{"formula": "freestanding (100)-oriented monoclinic Hf0.5Zr0.5O2 (P21/c) thin film with a thickness of 6 cation layers", "case": "27 Å² in-plane cell with alternate Hf and Zr layers, 1 O replaced by 1 × 2 Cl at each of the two surfaces", "xc": "r²SCAN+rVV10", "remark": "not checked against measurements", "surface stress component parallel to the 5.21 Å lattice vector (positive = tensile) [N/m]": -1.48, "surface stress σs perpendicular to the 5.21 Å cell vector (negative if compressive) [N/m]": -1.52, "magnitude of the shear component of the surface stress along the 5.21 Å axis [N/m]": 0.00}